Simulation summary

According to PBEsol, Ga substituting for Mg in MgO2 in Pa-3 (1 in 16) has a total spin magnetic moment of the cell of 1 Bohr magnetons and a largest atomic spin magnetic moment of 0.062 Bohr magnetons.
At the r2SCAN level, Se substituting for Br in RbBrCl2 in P63/mmc (1 in 8) shows a total spin magnetic moment of the cell of 1 Bohr magnetons and a largest atomic spin magnetic moment of 0.494 Bohr magnetons.
At the r²SCAN+D4 level, a neutral Al interstitial in Al2CdS3Se in P1, No. 1 (35-atom simulation cell) shows a total spin magnetic moment of the cell of 1 Bohr magnetons and a largest atomic spin magnetic moment of 0.240 Bohr magnetons.
According to r2SCAN, a neutral Cr vacancy in Cr3GaHfSe8 in R3m (26-atom cell) has a total spin magnetic moment of the cell of 12.09 Bohr magnetons and a largest atomic spin magnetic moment of 2.996 Bohr magnetons.
At the PBEsol level, a neutral vacancy on the Sb sublattice in O2RbSb in C2/c, No. 15 (32-atom simulation cell) shows a total spin magnetic moment of the cell of 1 Bohr magnetons and a largest atomic spin magnetic moment of 0.190 Bohr magnetons.
According to r2SCAN, a neutral Cu interstitial in CsAcSSe in R3m (28-atom cell) (remark: doubtful) has a total spin magnetic moment of the cell of 0.239 Bohr magnetons and a largest atomic spin magnetic moment of 0.009 Bohr magnetons.
According to r²SCAN+rVV10, a Bi dopant on a Ge site in germanium(II) fluoride in P212121, No. 19 (site fraction 1/8) has a total spin magnetic moment of the cell of 1 Bohr magnetons and a largest atomic spin magnetic moment of 0.270 Bohr magnetons.
According to PBEsol, an Al dopant on a Zn site in O5SiZn2 in Cm, No. 8 (site fraction 1/8) has a total spin magnetic moment of the cell of 1 Bohr magnetons and a largest atomic spin magnetic moment of 0.457 Bohr magnetons.